formula & symmetry & case & theory & result \\
\hline
(100) Br$_2$Cr surface & C2/m & top layer Br, then Cr, from the bulk band edges & HSE06 & E$_{vac}$ − E$_{CBM}$ 3.60 eV \\
(100) CrO$_3$Tl surface & Pnma & top layer 2 O, then TlO & r2SCAN+U & Δz of surface O (positive away from the slab center) -0.19 angstrom \\